Computed values

[r2SCAN molecular dynamics] chlorinated α-Al2O3(0001), with 5.1 terminal Cl and 5.1 bridging OH per nm², recoil ejection of OH from the surface, kick along the outward normal to the group OH as a whole, which has 3 O-Al bonds to the surface and whose O lies 2.63 Å below the highest atom, 1.37 nm² cell at 0 K, one trajectory after a recoil of 10.66 eV: OH restoring force (t = 4.97 fs) = 3.24 eV/Å, OH restoring force (t = 10.11 fs) = 5.42 eV/Å, OH restoring force (t = 16.09 fs) = 6.49 eV/Å, OH restoring force (t = 24.46 fs) = 2.80 eV/Å, OH restoring force (t = 36.46 fs) = 0.42 eV/Å, OH restoring force (t = 49.96 fs) = 0.27 eV/Å